crystal; space group; theory; result
La₃RhO₆; R-3; HSE06; calculated smallest direct band-gap energy Eg,dir 3.32 eV
RbLuSe2; R-3m; HSE06; "calculated smallest direct band-gap energy Eg,dir 3.61 eV; calculated band gap with SOC 2.59 eV"